r²SCAN run on cubic SrNbO3 finished: enthalpy of formation = -3.09 eV atom⁻¹
LDA run on S1 Se1 Zn2 [P4/mmm], 3:3 superlattice finished: DOS near E_F (about ±0.4 eV) = 0.260 states/eV per atom
r2SCAN+rVV10 run on Co1 Mn1 Pb1 Zr1 [F-43m] (remark: not the ground state; doubtful: the cells may be in different spin or electronic states, so their differences needn't come from the stated change) finished: magnetic moment per atom = 1.13 μ_B/atom
r²SCAN run on Al3 Pt3 Ti2 [R-3m], 2:2 superlattice finished: enthalpy of formation = -0.76 eV atom⁻¹
r²SCAN run on Co1 Ru2 Sb1 [P4/mmm] (remark: not the ground state) finished: magnetic moment per atom = 0.81 μ_B/atom
PET-OMat-S (machine-learned potential) run on Sc2Ti2GaGe [P4mm], 1 + 1 superlattice finished: G_H = 44.48 GPa, VRH Young's modulus = 114.0 GPa, highest Γ-point phonon frequency of the simulation cell = 279.7 cm^-1, Poisson's ratio ν_H in the Hill approximation = 0.282, v_L (polycrystal) = 5.530 km s⁻¹, polycrystalline transverse sound velocity = 3.047 km s⁻¹
HSE run on zinc-blende BP [F-43m] finished: average electron effective mass = 0.30 m_0 [lab value: electron mass 0.67 m_e (zincblende, 300 K)]
HSE run on Ag2In2SeSTe2 [R3m], 1 + 1 superlattice (remark: doubtful: it includes the strain energy of another functional's geometry) finished: enthalpy of formation = -0.33 eV atom⁻¹